DFT results

| Formula | Space group | Case | Method | Remark | Result | observed |
|---|---|---|---|---|---|---|
| ReVS3Te | Pmn21 | - | MACE-MPA-0 (machine-learned potential) | doubtful: it includes the strain energy of another functional's geometry | formation energy -0.46 eV/atom | - |
| ordered HfSn0.5Si0.5O4 | I-4m2, #119 | - | DFT-PBEsol | - | shear modulus (Hill average) 68.60 GPa; Young's modulus (Hill average) 185.8 GPa; elastic constant C11 329.0 GPa; elastic constant C12 126.4 GPa; elastic constant C13 144.2 GPa | - |
| B3O10SbZn4 | Cm, #8 | +3% strain applied along the [100] axis | PET-MAD-S 1.6 (machine-learned potential) | - | volume 11.1 Å³/atom | - |
| 2H-gallium monophosphide | - | - | DFT (LDA) | - | formation energy -0.41 eV/atom | GaP (sphalerite, F-43m): formation enthalpy = -24.4 kcal/mol (298 K, dissociation pressure) |
| ordered Ge0.5Si2.5N4 | Pm, #6 | (001)-plane biaxial strain: -2% | HSE06@PBE | - | theoretical band gap 5.71 eV | - |
| ordered InSe0.5S0.5 | P-6m2, #187 | - | PBE+D4 | - | electron effective mass 0.10 m_e | - |
| ordered Cd0.25Zn0.75Se0.25Te0.75 | P4/mmm, #123 | - | DFT-PBEsol | - | density of states within about 0.2 eV of the Fermi level 0.467 states/eV per atom | - |
| ordered NaCl0.5I0.5 | R-3m, #166 | at the lattice parameters of Ag2ClI | DFT (LDA) | - | theoretical band gap 3.35 eV | - |